RuNiGeSi in #4, +0.5% uniaxial strain parallel to [010] by DFT (PBEsol) → E_strain 0.184 meV atom⁻¹, uniaxial stress (+ tensile, − compressive) 0.974 GPa
GaBNP in #187, +2.4% uniaxial strain parallel to [11-20] by PBE+D3(BJ) → E_strain 9.356 meV atom⁻¹, uniaxial stress (+ tensile, − compressive) 8.402 GPa
CoAgCu2Al6 in #156, uniaxially strained by +1.6% along [0001], zero transverse strain by DFT (PBEsol) (remark: doubtful) → E_strain 3.026 meV atom⁻¹
Ga6SeS5 in #8, +1% (100) biaxial strain by PBE+D3(BJ) → E_strain 0.773 meV atom⁻¹, average in-plane stress (tensile positive) 0.677 GPa
VWSi4 in #12, uniaxially strained by +3% along [010], zero transverse strain by r2SCAN meta-GGA (remark: doubtful) → E_strain 11.85 meV atom⁻¹
La3Ti2AlO9 in #123, +1% (100) biaxial strain by PET-MAD-S 1.6 (machine-learned potential) → E_strain 2.519 meV atom⁻¹, average in-plane stress (tensile positive) 3.428 GPa
GaAl2As2P in #8, +3.6% uniaxial strain parallel to [100] by GFN1-xTB (tight binding) → E_strain 8.766 meV atom⁻¹, uniaxial stress (+ tensile, − compressive) 3.492 GPa
BeGeS3 in #160, -2.4% biaxial (0001) strain at constant perpendicular cell length by PET-MAD-S 1.6+D3(BJ) (machine-learned potential) → E_strain 18.11 meV atom⁻¹, average in-plane stress (tensile positive) -6.674 GPa
MgZn5O6 in #146, -3% (10-10) biaxial strain by MACE-MPA-0+D3(BJ) (machine-learned potential) → E_strain 10.88 meV atom⁻¹, average in-plane stress (tensile positive) -4.469 GPa
InGaSb2 in #156, -2% (0001) biaxial strain by DFT (PBEsol) → E_strain 9.162 meV atom⁻¹, average in-plane stress (tensile positive) -2.207 GPa
In8SeSTe6 in Cmm2, +3% uniaxial strain along [010], other dimensions held by DFT (PBE) → E_strain 2.543 meV atom⁻¹, uniaxial stress (+ tensile, − compressive) 0.820 GPa
Ru3RhCo2Al6 in Cm, -3.6% biaxial strain in the (001) plane, other dimensions held by DFT (PBE) → E_strain 55.11 meV atom⁻¹, average in-plane stress (tensile positive) -20.75 GPa